DFT results

formula, system, functional, remark, nuclear quadrupole coupling constant C_Q of ¹⁷O [MHz], EFG tensor asymmetry
a-InGaZnO₄, "O atom (bonded to 3 In and 1 Ga; 3.69 Å from the defect) at interstitial H (charge +1; as a hydroxyl; nearest metals Zn at 2.4 Å, Zn at 2.5 Å, Zn at 2.6 Å, In at 2.7 Å and Zn at 2.9 Å)", r²SCAN, such values missed their lab check; a learned potential made the glass; includes a lasting rearrangement of the glass, -3.00, 0.27